Simulation summary

We ran harmonic transition-state theory on rev-vdW-DF2 on the elementary step SiC* -> C* + Si* on the Mo(110) surface (remark: this method missed its lab check on barriers) and found that its log₁₀ of the forward rate constant k$_{f}$ (s⁻¹) at 200 °C is 9.8, its log₁₀ of the forward rate constant k$_{f}$ (s⁻¹) at 300 °C is 10.4, its log₁₀ of the forward rate constant k$_{f}$ (s⁻¹) at 400 °C is 10.8 and its log10 of the reverse reaction rate per site in s⁻¹ at unit coverages and 300 °C is 7.3. When CNH(ads) → CN(ads) + H(ads) on the Ru(10-11) surface is calculated with harmonic transition-state theory on rev-vdW-DF2 (remark: this method missed its lab check on barriers), the log₁₀ of the forward rate constant k$_{f}$ (s⁻¹) at 200 °C is 6.6, the log₁₀ of the forward rate constant k$_{f}$ (s⁻¹) at 300 °C is 7.8, the log₁₀ of the forward rate constant k$_{f}$ (s⁻¹) at 400 °C is 8.6 and the log10 of the reverse reaction rate per site in s⁻¹ at unit coverages and 300 °C is 4.2. We ran harmonic transition-state theory on RPBE//rev-vdW-DF2 on the reaction Al(C2H5)3* → Al(C2H5)2* + C2H5* on Al/Ni-terminated NiAl(110) precovered with 5.3 C2H5 per nm² (0.94 nm² cell) (remark: the layer rearranges into a lower form than its reference; an adsorbed state may be short-lived; counts from the reactant's rearranged layer; the top may be too high, as its layer is in a higher form than the reactant's; may be too fast, as any rise to the separated fragments isn't counted; the reactant is unbound in this method, so this means little) and found that its log₁₀ of the forward rate constant k$_{f}$ (s⁻¹) at 200 °C is -30.8, its log₁₀ of the forward rate constant k$_{f}$ (s⁻¹) at 300 °C is -23.8 and its log₁₀ of the forward rate constant k$_{f}$ (s⁻¹) at 400 °C is -18.9. When the surface reaction Si$_{2}$Cl$_{6}$* → 2 SiCl$_{3}$* over the Si-terminated (112) plane of tetragonal MoSi$_{2}$ is calculated with harmonic transition-state theory on RPBE//rev-vdW-DF2 (remark: the path may rise further; only an estimate, as no saddle converged; the reactant is unbound in this method, so this means little), the log₁₀ of the forward rate constant k$_{f}$ (s⁻¹) at 200 °C is 1.8, the log₁₀ of the forward rate constant k$_{f}$ (s⁻¹) at 300 °C is 3.6 and the log₁₀ of the forward rate constant k$_{f}$ (s⁻¹) at 400 °C is 4.9. When CHCC* → CH* + C2* on Cu(111) is calculated with harmonic transition-state theory on r2SCAN+rVV10//rev-vdW-DF2 (remark: the same calculation in rev-vdW-DF2 missed its lab check on barriers), the log₁₀ of the forward rate constant k$_{f}$ (s⁻¹) at 200 °C is -5.2, the log₁₀ of the forward rate constant k$_{f}$ (s⁻¹) at 300 °C is -2.0, the log₁₀ of the forward rate constant k$_{f}$ (s⁻¹) at 400 °C is 0.2 and the log10 of the reverse reaction rate per site in s⁻¹ at unit coverages and 300 °C is 6.1. We ran harmonic transition-state theory on rev-vdW-DF2 on the reaction Al(N(CH3)2)3Cl* → Al(N(CH3)2)3* + Cl* on Al/Co-terminated CoAl(110) (remark: this method missed its lab check on barriers) and found that its log₁₀ of the forward rate constant k$_{f}$ (s⁻¹) at 200 °C is 8.6, its log₁₀ of the forward rate constant k$_{f}$ (s⁻¹) at 300 °C is 9.5, its log₁₀ of the forward rate constant k$_{f}$ (s⁻¹) at 400 °C is 10.1 and its log10 of the reverse reaction rate per site in s⁻¹ at unit coverages and 300 °C is 2.4. When the reaction Al(MeCp)(CH3)2* → Al(MeCp)(CH3)* + CH3* on Al/Sc-terminated Al3Sc(111) is calculated with harmonic transition-state theory on r2SCAN+rVV10//rev-vdW-DF2 (remark: the same calculation in rev-vdW-DF2 missed its lab check on barriers), the log₁₀ of the forward rate constant k$_{f}$ (s⁻¹) at 200 °C is 7.5, the log₁₀ of the forward rate constant k$_{f}$ (s⁻¹) at 300 °C is 8.3, the log₁₀ of the forward rate constant k$_{f}$ (s⁻¹) at 400 °C is 8.9, the log10 of the reverse reaction rate per site in s⁻¹ at unit coverages and 300 °C is 8.2 and the log10 of the reactive sticking probability at 300 °C is 0.0. When the reaction Ti(C6H6)(NH3)* → Ti(C6H6)(NH2)* + H* on N/Ti-terminated TiN(100) is calculated with harmonic transition-state theory on rev-vdW-DF2 (remark: this method missed its lab check on barriers), the log₁₀ of the forward rate constant k$_{f}$ (s⁻¹) at 200 °C is 9.8, the log₁₀ of the forward rate constant k$_{f}$ (s⁻¹) at 300 °C is 10.2, the log₁₀ of the forward rate constant k$_{f}$ (s⁻¹) at 400 °C is 10.6 and the log10 of the reverse reaction rate per site in s⁻¹ at unit coverages and 300 °C is 4.7. We ran harmonic transition-state theory on optB88-vdW//rev-vdW-DF2 on I loss from SiI$_{2}$N(C(CH$_{3}$)(NCH$_{3}$))(CH$_{3}$)* to give SiIN(C(CH$_{3}$)(NCH$_{3}$))(CH$_{3}$)* + I* on the Co/Si-terminated (100) facet of CoSi (remark: the same calculation in rev-vdW-DF2 missed its lab check on barriers; the saddle has no imaginary mode on a rigid slab) and found that its log₁₀ of the forward rate constant k$_{f}$ (s⁻¹) at 200 °C is 13.0, its log₁₀ of the forward rate constant k$_{f}$ (s⁻¹) at 300 °C is 13.1 and its log₁₀ of the forward rate constant k$_{f}$ (s⁻¹) at 400 °C is 13.1. When the reaction ZnCl2* → ZnCl* + Cl* on Co(0001) is calculated with harmonic transition-state theory on RPBE//rev-vdW-DF2 (remark: the saddle is mainly another motion than the bond's breaking; further bonds break past the saddle), the log₁₀ of the forward rate constant k$_{f}$ (s⁻¹) at 200 °C is 11.5, the log₁₀ of the forward rate constant k$_{f}$ (s⁻¹) at 300 °C is 11.7, the log₁₀ of the forward rate constant k$_{f}$ (s⁻¹) at 400 °C is 11.7, the log10 of the reverse reaction rate per site in s⁻¹ at unit coverages and 300 °C is 4.8 and the log10 of the reactive sticking probability at 300 °C is -0.1. When *SiH$_{2}$Cl → *SiH$_{2}$ + *Cl on TaSi$_{2}$(10-12) (Si-terminated) is calculated with harmonic transition-state theory on rev-vdW-DF2 (remark: this method missed its lab check on barriers), the log₁₀ of the forward rate constant k$_{f}$ (s⁻¹) at 200 °C is 10.1, the log₁₀ of the forward rate constant k$_{f}$ (s⁻¹) at 300 °C is 10.6, the log₁₀ of the forward rate constant k$_{f}$ (s⁻¹) at 400 °C is 10.9 and the log10 of the reverse reaction rate per site in s⁻¹ at unit coverages and 300 °C is 6.7. When the reaction Ti(CH3)(Cp)* → Ti(Cp)* + CH3* on Si-terminated C54-TiSi2(111) is calculated with harmonic transition-state theory on RPBE//rev-vdW-DF2, the log₁₀ of the forward rate constant k$_{f}$ (s⁻¹) at 200 °C is 11.5, the log₁₀ of the forward rate constant k$_{f}$ (s⁻¹) at 300 °C is 11.8, the log₁₀ of the forward rate constant k$_{f}$ (s⁻¹) at 400 °C is 11.9 and the log10 of the reverse reaction rate per site in s⁻¹ at unit coverages and 300 °C is -0.2. When the reaction CO2* → CO* + O* on W(110) is calculated with harmonic transition-state theory on r2SCAN+rVV10//rev-vdW-DF2 (remark: the same calculation in rev-vdW-DF2 missed its lab check on barriers), the log₁₀ of the forward rate constant k$_{f}$ (s⁻¹) at 200 °C is 11.5, the log₁₀ of the forward rate constant k$_{f}$ (s⁻¹) at 300 °C is 11.9, the log₁₀ of the forward rate constant k$_{f}$ (s⁻¹) at 400 °C is 12.1, the log10 of the reverse reaction rate per site in s⁻¹ at unit coverages and 300 °C is -3.9 and the log10 of the reactive sticking probability at 300 °C is 0.0. When the reaction (Cp)* → cyclo[CCHCHCHCH]* + H* on Rh(111) precovered with 9.9 O per nm² (1.01 nm² cell) is calculated with harmonic transition-state theory on rev-vdW-DF2 (remark: this method missed its lab check on clean surfaces' barriers; the layer rearranges into a higher form than its reference, and a lower one may exist; the search may have missed a lower arrangement of the layer), the log₁₀ of the forward rate constant k$_{f}$ (s⁻¹) at 200 °C is -1.5, the log₁₀ of the forward rate constant k$_{f}$ (s⁻¹) at 300 °C is 1.2, the log₁₀ of the forward rate constant k$_{f}$ (s⁻¹) at 400 °C is 3.1 and the log10 of the reverse reaction rate per site in s⁻¹ at unit coverages and 300 °C is 10.8. We ran harmonic transition-state theory on r2SCAN+rVV10//rev-vdW-DF2 on cyclo[CCHCHCHCH]* → CHCHCHCCH* on Al-terminated RuAl(100) (remark: the same calculation in rev-vdW-DF2 missed its lab check on barriers) and found that its log₁₀ of the forward rate constant k$_{f}$ (s⁻¹) at 200 °C is -7.6, its log₁₀ of the forward rate constant k$_{f}$ (s⁻¹) at 300 °C is -4.0, its log₁₀ of the forward rate constant k$_{f}$ (s⁻¹) at 400 °C is -1.4 and its log10 of the reverse rate coefficient in s⁻¹ at 300 °C is 2.4. When the reaction Mo(H2O)(NH2)* → Mo(NH2)* + H2O* on Mo/N-terminated β-Mo2N(001) is calculated with harmonic transition-state theory on rev-vdW-DF2 (remark: this method missed its lab check on barriers; the saddle is mainly another motion than the bond's breaking), the log₁₀ of the forward rate constant k$_{f}$ (s⁻¹) at 200 °C is 6.2, the log₁₀ of the forward rate constant k$_{f}$ (s⁻¹) at 300 °C is 7.5, the log₁₀ of the forward rate constant k$_{f}$ (s⁻¹) at 400 °C is 8.4 and the log10 of the reverse reaction rate per site in s⁻¹ at unit coverages and 300 °C is 9.1.